With PBEsol on HSE06 geometries, we obtain for the sodium–vacancy complex (Na_{Zn}–v_{O}) in wurtzite zinc(II) oxide (charge 0, spin 1/2, about Cs symmetry, nucleus: Zn with 3 O at 1.93 Å, 3.36 Å from the atom with the most spin) (remark: this charge is never the stable one; the isotropic part lacks core polarization) an a_iso(⁶⁷Zn) of 60.5 MHz and a b(⁶⁷Zn) (hyperfine convention A∥ = a + 2b) of 4.89 MHz.